Calculated properties

compound & system & method & remark & result \\
\hline
baddeleyite (ZrO$_{2}$) & Cl-on-O substitution neighboring a Mg-on-Zr substitution ($\mathrm{Cl_{O}}$–$\mathrm{Mg_{Zr}}$), S = 1/2 center of charge 0 and roughly C1 symmetry, on the O site coordinated by 3 Zr at 2.09 Å on average & DD-PBE0 on HSE06 geometries & this charge is never the stable one & sum of Cl atomic spin populations 0.11 electrons; sum of Mg atomic spin populations 0.00 electrons; sum of O atomic spin populations 0.91 electrons; sum of Zr atomic spin populations -0.02 electrons \\
diamond cubic Si & substitutional Cl ($\mathrm{Cl_{Si}}$), q = 0, S = 1/2, approximately C1 symmetry & DD-PBE0 on HSE06 geometries & may be spin-contaminated & sum of Cl atomic spin populations 0.05 electrons; sum of Si atomic spin populations 0.95 electrons \\